First-principles data

compound	system	functional	remark	defect level (0/-1) above E_V of 4H-SiC [eV]
SiO2/4H-SiC(1-100) interface with one nearby Si atom replaced by C	a-SiO2 side, 0.3 Å from interface 1, local coordination 1 C + 3 O	TASK	one site in one model; one charge is only metastable; involves a charge that breaks a bond of the interface's own; the same calculation in HSE06 missed its lab check	3.24